Simulation summary

Cs2N3I (space group P4/mbm), on the lattice of Cs2N3Br | PBEsol+D3(BJ) | hole conductivity effective mass (directional harmonic mean) 0.925 m₀
P (space group R-3m, #166) | SG4 | hole conductivity effective mass (directional harmonic mean) 1.599 m₀ [experimental value: P (black phosphorus, Cmce): hole mass = 0.146 m_e (single crystal, cyclotron mass, field perpendicular to bc plane, 1.3-3.2 meV, cyclotron resonance)]
GeClF3 (space group Cmc21, #36), at p = 3 GPa | rVV10 (remark: doubtful) | hole conductivity effective mass (directional harmonic mean) 2.375 m₀
C16H12N8Se2 (space group P-1, #2), at p = 3 GPa | r2SCAN+D3(BJ) (remark: doubtful) | hole conductivity effective mass (directional harmonic mean) 2.821 m₀
C2Br3N (space group P21/c), at 1.5 GPa | rVV10 (remark: doubtful) | hole conductivity effective mass (directional harmonic mean) 2.094 m₀
ScInSe2O8 (space group P-3m1) | DFT (PBEsol) (remark: doubtful: two programs disagree under PBEsol) | hole conductivity effective mass (directional harmonic mean) 3.686 m₀
strontium palladium fluoride SrPdF6 (space group R-3, #148) | DFT (r2SCAN) (remark: doubtful) | hole conductivity effective mass (directional harmonic mean) 3.494 m₀
Zr3GeO8 (space group I-42m), at 4.5 GPa | GLLB-SC (remark: doubtful) | hole conductivity effective mass (directional harmonic mean) 2.755 m₀
C10H12As2O8S2 (space group P-1, #2) | HISS (remark: doubtful) | hole conductivity effective mass (directional harmonic mean) 1.698 m₀
CsRb3Cd4O2S4 (space group P1, #1), lattice parameters set to CsRb3Cd4O2Se4 values | DFT (r2SCAN) | hole conductivity effective mass (directional harmonic mean) 0.980 m₀
Al3GaNPAs2 (space group Cm) | DFT (r2SCAN) (remark: doubtful) | hole conductivity effective mass (directional harmonic mean) 0.320 m₀
C2H6Se6 (space group P21/c), -1.5% uniaxial strain along [010] | r2SCAN+D3(BJ) | hole conductivity effective mass (directional harmonic mean) 1.789 m₀ | energy difference ΔE with respect to the unstrained lattice 0.092 meV per atom | uniaxial stress σ (positive in tension) -0.166 GPa
C6H4BCl3N2Te (space group C2/m, #12) | HSE06+D3(BJ) (remark: doubtful) | hole conductivity effective mass (directional harmonic mean) 1.383 m₀
calcium scandium oxide Ca3Sc2O6 (space group I4/mmm, #139) | DFT-LDA | hole conductivity effective mass (directional harmonic mean) 1.181 m₀
YScSe2O6F2 (space group Pm), +0.8% biaxial strain in the (010) plane | DFT (r2SCAN) (remark: doubtful) | hole conductivity effective mass (directional harmonic mean) 2.140 m₀
C2H9N4O4As (space group Cc, #9), lattice parameters set to C2H9N4O4P values | r2SCAN+rVV10 (remark: doubtful) | hole conductivity effective mass (directional harmonic mean) 4.078 m₀
TiSn3S7Se (space group R3m, #160), uniaxially strained by +2% along [0001], zero transverse strain | LAK (remark: doubtful) | hole conductivity effective mass (directional harmonic mean) 1.037 m₀
C10H14O4Pt (space group P-1, #2) | r2SCAN+rVV10 (remark: doubtful) | hole conductivity effective mass (directional harmonic mean) 2.141 m₀
lithium tin telluride Li2SnTe3 (space group Cm, #8), Cm ordering | DFT (PBEsol) (remark: doubtful: the gap is so narrow that the bands may be inverted) | hole conductivity effective mass (directional harmonic mean) 0.334 m₀
CH4N2Te (space group P21212, #18) | TASK (remark: doubtful) | hole conductivity effective mass (directional harmonic mean) 1.093 m₀
SnSi3O8 (space group Immm, #71) | DFT (r2SCAN) | hole conductivity effective mass (directional harmonic mean) 1.347 m₀
half-Heusler TiPtGe (space group F-43m, #216), (110)-plane biaxial strain: +1.2% | TASK | hole conductivity effective mass (directional harmonic mean) 0.565 m₀
Rb5CuO2Te (space group P4/mmm, #123) | DFT (PBEsol) (remark: doubtful) | hole conductivity effective mass (directional harmonic mean) 2.538 m₀
lead tin sulfide PbSnS2 (space group Amm2, #38) | TASK | hole conductivity effective mass (directional harmonic mean) 0.235 m₀